First-principles data

When Fr2TaOCl5 [I4mm, tetragonal] is calculated with HSE06, the calculated VBM–CBM gap is 4.06 eV.

When Pd6CuIn [P4/mmm] is calculated with r²SCAN, the G-modulus is 41.0 GPa, the Young's modulus E is 114 GPa, the Poisson's ratio (μ) is 0.39, the crystal density is 11.3 g/cc, the hydrostatic bulk modulus is 169 GPa and the AU is 2.2.

We ran r2SCAN+rVV10 on Nb2Te3 [C2/m, monoclinic] (remark: metallic, and in good metals electrons carry most of the heat) and found that its bulk modulus divided by modulus of rigidity is 1.66, its longitudinal sound velocity is 3.63 km/s, its transverse speed of sound is 2.10 km/s, its vm is 2.33 km/s, its Debye characteristic temperature is 238 K and its minimum phonon thermal conductivity is 0.51 W/m-K.

When Cu2NiS3 [Imm2, orthorhombic] is calculated with HSE06, the calculated VBM–CBM gap is 0.00 eV.

We ran r²SCAN on Ti2ZnIn [P4/mmm, tetragonal] and found that its volume is 17.3 Å^3/atom.

We ran r²SCAN on Tl2YNpO6 [Fm-3m] and found that its highest O NQR frequency is 0.498 MHz.

When Rb3DyTa2O8 [P-3m1, trigonal] is calculated with r²SCAN, the mh* (ab plane) is 4.8 mₑ and the hole effective mass along the c axis is 4.2 mₑ.

When LuFeH5 [Cmcm, orthorhombic] is calculated with HSE06, the calculated VBM–CBM gap is 3.23 eV.

We ran r²SCAN on ScNi4Ag [F-43m, cubic] and found that its optical dielectric constant (real part, 633 nm) is -12 and its ε″(633 nm) is 20.

When C11H7Cl3N2O [P-1, triclinic] is calculated with r2SCAN + spin-orbit coupling, the valence-band spin-splitting energy is 0.00 meV, the spin-splitting coefficient αVB is 0.00 eV Å, the CB spin splitting is 0.00 meV and the conduction-band spin-splitting coefficient α is 0.00 eV Å.

When Zr2WNi [P4/mmm, tetragonal] is calculated with r²SCAN, the ⟨V_Bader⟩(Zr) is 14.4 Å3, the ⟨V_Bader⟩(W) is 22.9 Å3 and the ⟨V_Bader⟩(Ni) is 18.6 Å3.

We ran r²SCAN on Hf2Co3Zn [R-3m, rhombohedral] and found that its magnitude of the Hf spin magnetic moment with spin-orbit coupling is 0.26 μ_B, its magnitude of the Co spin magnetic moment with spin-orbit coupling is 1.52 μ_B and its net μ_spin (SOC) is 3.35 μB per formula unit.

We ran r²SCAN on Ba3Pd3Sn2 [Pnma, orthorhombic] and found that its DOS at EF with SOC is 0.47 per eV per atom.

We ran r²SCAN on MgTi4Ni5 [P4/mmm, tetragonal] and found that its worst-axis ρ0λ is 9.68 ×10⁻¹⁶ Ω m².

We ran r²SCAN on Li2PaWO6 [P-1, triclinic] and found that its average Li Bader charge is 0.90 e, its average Pa Bader charge is 2.98 e, its average W Bader charge is 2.88 e and its average O Bader charge is -1.28 e.

We ran r²SCAN on Ba3Pd2In3 [Cmcm, orthorhombic] and found that its worst-axis ρ0λ is 57.6 ×10⁻¹⁶ Ω m².